Simulation summary

Pb2Pd9Ge (space group P-3m1)
functional: LDA
density of states within about 0.4 eV of the Fermi level: 0.459 states/eV per atom

Ca4FeNi2C5 (space group C2/m)
functional: r²SCAN
remark: not the ground state
density of states within about 0.4 eV of the Fermi level: 0.282 states/eV per atom
spin polarisation near the Fermi level: -36.83 %
largest spin moment on one atom: 2.320 μB

Nb11Ti (space group Cmmm)
functional: HISS
density of states within about 0.4 eV of the Fermi level: 1.104 states/eV per atom

As8Te3 (space group R-3m), pressurized to 1 GPa
functional: v2-sregTM
remark: doubtful: the k-mesh, or the interpolation on it, may be too coarse
density of states within about 0.4 eV of the Fermi level: 0.205 states/eV per atom

Pd5AuAgIn5 (space group Cm), on the lattice of Ni5AuAgIn5
functional: GGA-PBEsol
density of states within about 0.4 eV of the Fermi level: 0.328 states/eV per atom

Ni8IrTa2 (space group C2/m), +1.5% biaxial strain in (001), no Poisson relaxation
functional: HSE
density of states within about 0.4 eV of the Fermi level: 0.598 states/eV per atom

C9H7Sb3 (space group P-1)
functional: HSE06+D3(BJ)
density of states within about 0.4 eV of the Fermi level: 0.064 states/eV per atom

CrTa11 (space group Cmmm), pressurized to 12 GPa
functional: mBEEF
density of states within about 0.4 eV of the Fermi level: 1.192 states/eV per atom

NbSn3SSe7 (space group P3m1)
functional: rVV10
density of states within about 0.4 eV of the Fermi level: 0.278 states/eV per atom
shear modulus (Hill average): 19.58 GPa
Young's modulus (Hill average): 49.82 GPa
elastic constant C11: 102.5 GPa
elastic constant C12: 29.89 GPa
elastic constant C13: 17.03 GPa

AlFe14Si (space group Cmmm)
functional: r²SCAN
density of states within about 0.4 eV of the Fermi level: 0.614 states/eV per atom
spin polarisation near the Fermi level: -37.81 %
largest spin moment on one atom: 2.831 μB

Y3Lu3Zn2N2 (space group R-3m)
functional: r²SCAN
density of states within about 0.4 eV of the Fermi level: 0.669 states/eV per atom

PtNiMg4S8 (space group C2/m), under uniaxial strain of +1.6% in the [100] direction
functional: HSE
remark: doubtful: the average over energy may be far from the value at the Fermi level itself, and can even change the other way
density of states within about 0.4 eV of the Fermi level: 0.147 states/eV per atom

Sn2AgCuPd4 (space group P4/nmm), pressurized to 8 GPa
functional: GGA-PBEsol
density of states within about 0.4 eV of the Fermi level: 0.381 states/eV per atom

Y4CoRhPd (space group P2/m)
functional: r²SCAN
density of states within about 0.4 eV of the Fermi level: 0.532 states/eV per atom
shear modulus (Hill average): 32.81 GPa
Young's modulus (Hill average): 86.97 GPa
Poisson's ratio (Hill average): 0.325
longitudinal speed of sound in a polycrystal: 4.370 km/s
transverse speed of sound in a polycrystal: 2.223 km/s

P4Se3 (space group R-3m)
functional: rev-vdW-DF2
density of states within about 0.4 eV of the Fermi level: 0.128 states/eV per atom

InCa2 (space group Pnma)
functional: LDA
density of states within about 0.4 eV of the Fermi level: 0.800 states/eV per atom